Calculated properties

[r²SCAN with semicore states] low-density amorphous InGaZnO4 (5.24 g/cm³), O atom (bonded to 1 In, 1 Ga and 2 Zn at 1.92 to 2.25 Å), defect-free, quenched sample 2 (remark: such values missed their lab check; a learned potential made the glass): ¹⁷O quadrupole coupling constant (C_Q) = 1.69 MHz
[LC-ωPBE + transition-state theory with a kT/h prefactor] near-interface V_O, monoclinic HfO2(001) on amorphous SiO2, 2.2 Å into the amorphous SiO2 from interface 1, total charge 0, reaction: among the atoms of Si-Si + a free H atom, a step that breaks Si-Si and Si-O and forms Si-H (remark: one path at one site in one model; a more direct path may be much lower; not checked against measurements): decadic logarithm of the ZPVE-corrected rate constant of the reverse reaction in s⁻¹ at 125 °C = -0.6, decadic logarithm of the ZPVE-corrected rate constant of the reverse reaction in s⁻¹ at 400 °C = 5.1
[HSE06 on r²SCAN+rVV10 geometries] O-deficient, Sc-doped monoclinic ZrO2 (P21/c), 6.25% of cation sites holding Sc and 1.56% of O sites empty for charge neutrality, clamped to the polar phase's (001) plane at +2% biaxial strain, in its own lowest orientation, one quasi-random Zr30Sc2O63 cell (remark: not checked against measurements): ΔE relative to the polar Pca2_1 film = -99.0 meV per formula unit
[HSE06 (relaxed in HSE06)] O interstitial in amorphous In-Ga-Zn-O (In:Ga:Zn = 1:4:1) (remark: a learned potential made the glass; not checked against measurements, and a related check on crystals missed): standard deviation over sites of the effective correlation energy U = 0.50 eV